Computed values

Calculations on a neutral indium vacancy (VIn) (site 4 of 7) in In7As5Sb2 in Cm (42-atom supercell, referenced to the pure elements) with r2SCAN+SOC (remark: doubtful: it includes the strain energy of another functional's geometry) yield a formation energy E_f of 2.45 eV.
With OFR2, we obtain for a neutral Pd vacancy (next to 8 Pd and 4 Zr) in LaZrPd6 in P4/mmm (32-atom cell, from the pure elements) (remark: doubtful: it includes the strain energy of another functional's geometry) a formation energy E_f of 2.31 eV.
With HSE06, we obtain for neutral antisite titanium on the aluminum sublattice (TiAl) in titanium aluminum tantalum carbide (TiAlTa2C4) in P2/m (32-atom supercell, referenced to the pure elements) (remark: doubtful: it includes the strain energy of another functional's geometry) a formation energy E_f of -2.91 eV.
Calculations on a neutral zinc vacancy (VZn) (4-fold site) in SrZn3Ga intermetallic in I4mm (25-atom supercell, referenced to the pure elements) with HSE06 (remark: doubtful: it includes the strain energy of another functional's geometry) yield a formation energy E_f of 0.83 eV.
Calculations on a neutral W-on-Ta antisite (14-fold site) in Ta2NbW4 in Cm (28-atom cell, from the pure elements) with PBEsol yield a formation energy E_f of -0.15 eV.
With MACE-MPA-0 (machine-learned potential), we obtain for a neutral manganese vacancy (VMn) (next to 4 Al, 4 Ga and 4 Mn) in Mn3Ga2Al intermetallic in Cmmm (36-atom supercell, referenced to the pure elements) (remark: doubtful: it relaxed to a cell whose proportions differ from the given one's by over 8%) a formation energy E_f of 0.78 eV.
Calculations on a neutral aluminum vacancy (VAl) (site 1 of 2) in yttrium indium aluminum nitride (YInAl2N4) in I-4 (40-atom supercell, referenced to the pure elements) with r2SCAN+rVV10 (remark: doubtful: it includes the strain energy of another functional's geometry) yield a formation energy E_f of 9.32 eV.
Calculations on a neutral palladium vacancy (VPd) in Ba2PdSn3 intermetallic in Fmmm (24-atom supercell, referenced to the pure elements) with MS-B86bl (remark: doubtful: it includes the strain energy of another functional's geometry) yield a formation energy E_f of 1.39 eV.
With r2SCAN+SOC, we obtain for a neutral hafnium vacancy (VHf) (next to 3 C and 3 N) in Hf6C3N2O in P-1 (36-atom supercell, referenced to the pure elements) (remark: doubtful: it includes the strain energy of another functional's geometry) a formation energy E_f of 4.23 eV.
Calculations on a neutral lithium vacancy (VLi) in lithium gallium manganese oxide (LiGaMn2O6) in R3 (40-atom supercell, referenced to the pure elements) with r2SCAN+rVV10 (remark: doubtful: it includes the strain energy of another functional's geometry) yield a formation energy E_f of 5.42 eV.
With HSE06, we obtain for a neutral carbon vacancy (VC) (next to 1 Nb, 4 Ta and 1 Ti) in titanium tantalum niobium carbide (TiTa2NbC4) in P4/mmm (32-atom supercell, referenced to the pure elements) (remark: doubtful: it includes the strain energy of another functional's geometry) a formation energy E_f of 0.85 eV.
Calculations on neutral antisite gallium on the arsenic sublattice (GaAs) (site 4 of 4) in GaAl6P3As4 in Imm2 (28-atom supercell, referenced to the pure elements) with PET-OMat-S (machine-learned potential) yield a formation energy E_f of 2.82 eV.